Calculated properties

According to DFT-HSE06, MgS₂O₇ (P1̄) has a volume per atom of 13.8 A^3/atom. According to DFT-r2SCAN, Ir₂MgSi₂ (I4/mmm) has a volume per atom of 15.7 A^3/atom.